DFT results

amorphous SiOCN with 11% H and one added Sn atom, charge +2, mean over cells' lowest sites by r²SCAN (remark: the glass is a bond-switching model) -> atoms-in-molecules (AIM) charge on Sn 1.51 e, net spin moment 0.0 μB
MoN (space group Pnma), one excess Sn atom, having taken the site of one Mo, which it pushed off by r²SCAN -> partial charge on tin from Bader analysis 1.50 e, Sn magnetic moment 0 μB, V_rel 29.7 Å³, shortest tin-nitrogen distance 2.20 Å, shortest tin-molybdenum distance 2.76 Å
bare rutile SnO2(110), surface Sn atom (bonded to 5 O, and to Cl of the adsorbate; 1.3 Å below the adsorbate-free surface's top heavy atom) beside reacted SiMe3Cl (split into C3H9Si (on O) and Cl (on Sn)), coverage 0.78 per nm² by r²SCAN on r²SCAN+rVV10 geometries (remark: other products may be lower; less sure, as electrons probably drifted into a level that the hole pulls down) -> q_Bader(Sn) with the core hole (hole charge included) 2.74 e
hydroxylated w-ZnO(0001) with a bridging OH coverage of 5.6 nm⁻², Sn atom (in C3H10NOSn; bonded to O, C and N, and to 2 O of the surface) of the adsorbed product of the step O-SnMe(NMe2)2* + H2O → O-SnMe(NMe2)(OH)* + HNMe2 (earlier: SnMe(NMe2)3 binds at O-H and loses NMe2 as HNMe2), coverage 0.92 per nm² by r²SCAN on r²SCAN+rVV10 geometries (remark: the slab has an unscreened polarization field; the product may have lower forms) -> initial-state Bader charge of Sn (no core hole) 2.15 e, q_Bader(Sn) with the core hole (hole charge included) 2.37 e, extra electrons in the adsorbate's Bader volumes with the core hole relative to the ground state (overestimate of charge transfer) 0.38
VN (space group P-6m2), diffusion of interstitial Sn by r²SCAN -> QTAIM (Bader) net atomic charge of Sn at the saddle point 1.28 e, magnetic moment of Sn at the transition state 0 μB, defect relaxation volume in the saddle-point configuration 29.5 Å³, minimum Sn-N distance at the transition state 1.91 Å, minimum Sn-V distance at the transition state 2.24 Å
NbB2 (space group P6/mmm), vacancy-assisted Sn migration, on Nb's site, paired with a vacancy of Nb by r²SCAN -> Bader charge of Sn in the lowest-energy configuration 1.32 e, magnetic moment of Sn in the lowest-energy state 0 μB, relaxation volume in the lowest-energy state 0.9 Å³, shortest Sn-B distance in the lowest-energy state 2.35 Å, shortest Sn-Nb distance in the lowest-energy state 2.99 Å
monoclinic HfO2 (space group P21/c), Sn_Hf-Ba_Hf complex, charge -2, atom: Sn with 6 O at 1.95 to 2.17 Å, part of the defect by r²SCAN -> ground-state partial charge on tin from Bader analysis 2.54 e